- Pca2_1 HfO<sub>2</sub> (101) slab in vacuum (8 cation layers), polar direction c, 36 Å² surface cell with 1 H⁺ attached to the negative face and 1 Cl⁻ to the positive face: LDA on r²SCAN+rVV10 geometries (remark: not checked against measurements; sensitive to the arrangement of H) E<sub>vac</sub>(P+ face) − E<sub>vac</sub>(P− face) 1.24 eV